Calculations on a neutral N_i center in Ca3Cu4 (R-3, #148) (28-atom cell, Cu-rich) with rev-vdW-DF2 (remark: doubtful: it includes the strain energy of another functional's geometry) yield an E_form of -0.65 eV. With PBEsol, we obtain for a neutral Vac_Br center in YInSnBr6 (P312, #149) (27-atom cell, from the pure elements) an E_form of 3.21 eV. Calculations on a neutral C_i center in Y5CN4 (R-3m, #166) (30-atom cell, from the pure elements) with SG4 (remark: doubtful: it includes the strain energy of another functional's geometry) yield an E_form of -1.55 eV. With r2SCAN+SOC, we obtain for a neutral Ti_Nb center in TiNbMoGa (P4mm, #99) (32-atom cell, from the pure elements) (remark: doubtful: it includes the strain energy of another functional's geometry) an E_form of -0.31 eV.